titanium oxide Ti4O [Cmce, orthorhombic]; r2SCAN; density 4.79 g/cm³; cohesive energy 5.52 eV per atom; density of states at the Fermi level 0.675 per eV per atom
Fe7Co2Be3 intermetallic [Immm, orthorhombic]; r2SCAN; density 7.00 g/cm³; decomposition energy ΔE_d (compound minus competing phases) 143 meV/atom; cohesive energy 4.49 eV per atom; density of states at the Fermi level 0.54 per eV per atom
manganese iridium silicide MnIrSi [P-62m, hexagonal]; r2SCAN; density 10.85 g/cm³; cohesive energy 5.69 eV per atom; density of states at the Fermi level 0.254 per eV per atom
chalcopyrite NaPN2 [I-42d]; r2SCAN; density 3.17 g/cm³; decomposition energy ΔE_d (compound minus competing phases) -210 meV/atom; cohesive energy 4.31 eV per atom
strontium nickel hydride Sr3Ni2H9 [P-3m1, trigonal]; r2SCAN; density 4.27 g/cm³; decomposition energy ΔE_d (compound minus competing phases) 9 meV/atom; cohesive energy 3.06 eV per atom; density of states at the Fermi level 0.09 per eV per atom
Mn5Pd3 intermetallic [Cmmm, orthorhombic]; r2SCAN; density 8.41 g/cm³; decomposition energy ΔE_d (compound minus competing phases) 35 meV/atom; cohesive energy 3.93 eV per atom; density of states at the Fermi level 0.29 per eV per atom
nickel molybdenum nitride Ni3Mo2N4 [R-3m, rhombohedral]; r2SCAN; density 8.05 g/cm³; decomposition energy ΔE_d (compound minus competing phases) 68 meV/atom; cohesive energy 5.16 eV per atom; density of states at the Fermi level 0.10 per eV per atom
Mg3Co9Si16O39(CN)F9 [P1, triclinic]; r²SCAN+U+rVV10; density 3.37 g/cm³; decomposition energy ΔE_d (compound minus competing phases) 43 meV/atom